First-principles data

Compound & Symmetry & Method & Result \\
\hline
PaICl6 & P-1 & r2SCAN+rVV10 & average net Bader charge per Pa atom 2.65 e; average net Bader charge per I atom 0.42 e; average net Bader charge per Cl atom -0.51 e \\
Ba2Mg4AuGe3 & P-4m2 & r2SCAN & average net Bader charge per Ba atom 1.23 e; average net Bader charge per Mg atom 1.50 e; average net Bader charge per Au atom -1.50 e; average net Bader charge per Ge atom -2.31 e \\
double perovskite Lu2NiMnO6 & - & r2SCAN+U & average net Bader charge per Lu atom 2.22 e; average net Bader charge per Ni atom 1.33 e; average net Bader charge per Mn atom 1.98 e; average net Bader charge per O atom -1.29 e \\
V3Mo4 & R-3 & r2SCAN & average net Bader charge per V atom 0.66 e; average net Bader charge per Mo atom -0.50 e \\
Ca2In7Sn2 & C2/m & r2SCAN & average net Bader charge per Ca atom 1.34 e; average net Bader charge per In atom -0.16 e; average net Bader charge per Sn atom -0.77 e \\
Mg2Ir2PdZn5 & P4/mbm & r2SCAN & average net Bader charge per Mg atom 1.59 e; average net Bader charge per Ir atom -1.76 e; average net Bader charge per Pd atom -0.50 e; average net Bader charge per Zn atom 0.17 e \\
Ba2Pd6BSb & R-3m & r2SCAN & average net Bader charge per Ba atom 1.29 e; average net Bader charge per Pd atom -0.41 e; average net Bader charge per B atom 0.15 e; average net Bader charge per Sb atom -0.27 e \\
NiCu & Pmmn & r2SCAN & average net Bader charge per Ni atom -0.02 e; average net Bader charge per Cu atom 0.02 e \\
CaRh2Al8 & Pbam & r2SCAN & average net Bader charge per Ca atom 1.31 e; average net Bader charge per Rh atom -4.73 e; average net Bader charge per Al atom 1.02 e \\
Li3Ni(CO3)(PO4) & P2_1/m & r2SCAN+U & average net Bader charge per Li atom 0.91 e; average net Bader charge per Ni atom 1.38 e; average net Bader charge per C atom 2.35 e; average net Bader charge per P atom 3.87 e; average net Bader charge per O atom -1.48 e \\
YMg8Zn4 & I4/mmm & r2SCAN & average net Bader charge per Y atom 1.31 e; average net Bader charge per Mg atom 1.21 e; average net Bader charge per Zn atom -2.54 e \\
Fr2Al2Sb3 & C2/m & r2SCAN+rVV10 & average net Bader charge per Fr atom 0.71 e; average net Bader charge per Al atom 1.55 e; average net Bader charge per Sb atom -1.51 e \\
C13H9FN2O4 & P2_1 & r2SCAN+rVV10 & average net Bader charge per C atom 0.52 e; average net Bader charge per H atom 0.13 e; average net Bader charge per O atom -1.20 e; average net Bader charge per N atom -1.27 e; average net Bader charge per F atom -0.67 e \\
Rh3PdGe2 & Pmc2_1 & r2SCAN & average net Bader charge per Rh atom -0.28 e; average net Bader charge per Pd atom -0.17 e; average net Bader charge per Ge atom 0.51 e \\
NiGaV3Se8 & R3m & r2SCAN & average net Bader charge per Ni atom 0.65 e; average net Bader charge per Ga atom 1.05 e; average net Bader charge per V atom 1.40 e; average net Bader charge per Se atom -0.74 e \\
RbCuHgSe2 & P2/c & r2SCAN+rVV10 & average net Bader charge per Rb atom 0.82 e; average net Bader charge per Cu atom 0.31 e; average net Bader charge per Hg atom 0.35 e; average net Bader charge per Se atom -0.73 e \\